{"formula": "TlGeTe2", "sg": "I4/mcm", "xc": "r2SCAN+rVV10", "crystal density [g/cm³]": 7.17, "decomposition energy ΔE_d (compound minus competing phases) [meV per atom]": 22, "cohesion energy [eV per atom]": 3.04, "D(E_F) [per eV per atom]": 0.26}
{"formula": "SnPt2O6", "sg": "Pnnm", "xc": "DFT (r2SCAN)", "crystal density [g/cm³]": 9.96, "cohesion energy [eV per atom]": 4.53}
{"formula": "chalcopyrite ZnGeAs2", "sg": "I-42d", "xc": "DFT (r2SCAN)", "crystal density [g/cm³]": 5.29, "decomposition energy ΔE_d (compound minus competing phases) [meV per atom]": -61, "cohesion energy [eV per atom]": 2.99, "experiment": "density = 5.32 g/cm³ (chalcopyrite)"}
{"formula": "BeB2O4", "sg": "I-42d", "xc": "DFT (r2SCAN)", "crystal density [g/cm³]": 3.42, "decomposition energy ΔE_d (compound minus competing phases) [meV per atom]": 124, "cohesion energy [eV per atom]": 6.52}
{"formula": "HfZn", "sg": "Pm-3m", "xc": "DFT (r2SCAN)", "crystal density [g/cm³]": 11.53, "decomposition energy ΔE_d (compound minus competing phases) [meV per atom]": 7, "cohesion energy [eV per atom]": 4.19, "D(E_F) [per eV per atom]": 0.24}
{"formula": "TaAgLi2Te4", "sg": "P-42m", "xc": "DFT (r2SCAN)", "crystal density [g/cm³]": 4.80, "decomposition energy ΔE_d (compound minus competing phases) [meV per atom]": 20, "cohesion energy [eV per atom]": 3.51}
{"formula": "SnGa2MgN4", "sg": "Pmn21", "xc": "DFT (r2SCAN)", "crystal density [g/cm³]": 5.59, "cohesion energy [eV per atom]": 4.28}
{"formula": "GaSiSe", "sg": "R-3m", "xc": "r2SCAN+rVV10", "crystal density [g/cm³]": 4.22, "decomposition energy ΔE_d (compound minus competing phases) [meV per atom]": 4, "cohesion energy [eV per atom]": 3.96}
{"formula": "GeOs2SiS4", "sg": "P1", "xc": "DFT (r2SCAN)", "crystal density [g/cm³]": 7.28, "decomposition energy ΔE_d (compound minus competing phases) [meV per atom]": 177, "cohesion energy [eV per atom]": 4.89}
{"formula": "Hf7InCsO16", "sg": "P1", "xc": "DFT (r2SCAN)", "crystal density [g/cm³]": 7.64, "decomposition energy ΔE_d (compound minus competing phases) [meV per atom]": 45, "cohesion energy [eV per atom]": 7.15}
{"formula": "NaLi2Ba3Ag2Po2Te6", "sg": "Cmm2", "xc": "r2SCAN+rVV10", "crystal density [g/cm³]": 6.23, "decomposition energy ΔE_d (compound minus competing phases) [meV per atom]": 20, "cohesion energy [eV per atom]": 3.46, "D(E_F) [per eV per atom]": 0.10}
{"formula": "Mg2SnO4", "sg": "Cmmm", "xc": "r2SCAN+rVV10", "crystal density [g/cm³]": 4.79, "decomposition energy ΔE_d (compound minus competing phases) [meV per atom]": 126, "cohesion energy [eV per atom]": 5.07, "experiment": "Mg2SnO4 (Fd-3m): density = 4.74 g/cm³"}